Compound & Space group & System & Method & Volumetric strain [%] \\
\hline
AlInAs2 & P-3m1, no. 164 & at 1 GPa & rVV10 & -2.486 \\
RuAl2 & I4/mmm & at 8 GPa & PBE & -4.235 \\
ZrC & P63/mmc & at 15 GPa & r2SCAN & -5.712 \\
MnFeCo3Ni3 & P-4m2, no. 115 & at 3 GPa & PBEsol & -1.494 \\
Ga2SeS & R3m, no. 160 & at 4.5 GPa & PBE+D3(BJ) & -9.440 \\
KScNb2O6 & P4/mmm, no. 123 & at 15 GPa & PBE & -6.921 \\
GaAlBN3 & P3m1, no. 156 & at 3 GPa & r2SCAN & -1.259 \\
MoReS4 & P-3m1, no. 164 & at 1 GPa & PBE+D3(BJ) & -1.772 \\
In2Ga2SSe3 & P3m1 & at 1 GPa & r²SCAN+D3(BJ) & -3.198 \\
TlAsGe2N4 & I-4, no. 82 & at 4 GPa & PBEsol & -3.865 \\
Pd3Bi2AlCl2 & I-4m2, no. 119 & at 0.5 GPa & PBE+D3(BJ) & -1.162 \\
LaAuAl3 & I4mm & at 3 GPa & PBEsol & -2.982 \\
CaPbTi2O6 & P4/mmm, no. 123 & at 8 GPa & PBEsol & -3.804 \\
Ca2SnGeF8 & P4mm, no. 99 & at 4 GPa & r²SCAN+rVV10 & -7.450 \\
T′-Pr2CuO4 & - & at 2.5 GPa & PBE & -1.735 \\
PbSiCSn & P3m1, no. 156 & at 2 GPa & rev-vdW-DF2 & -2.681 \\
WMoO6 & I4/mmm, no. 139 & at 5 GPa & PBEsol & -2.063 \\
Sr2NbZrO6 & P4/mmm, no. 123 & at 15 GPa & PBEsol & -7.082 \\
Ba3P & P6_3/mcm, no. 193 & at 4 GPa & r2SCAN & -36.37 \\
Mo2WO9 & P-3m1, no. 164 & at 5 GPa & PBEsol & -2.029 \\
Sb2S2Te & I4/mmm, no. 139 & at 1 GPa & PBE & -2.029 \\
L10 NiFe & P4/mmm, no. 123 & at 5 GPa & PBE & -2.495 \\
Ti4CoAlN2 & P-6m2, no. 187 & at 1.5 GPa & r2SCAN & -0.798 \\
Li2TaNbO6 & P4/m, no. 83 & at 10 GPa & PBE & -5.803 \\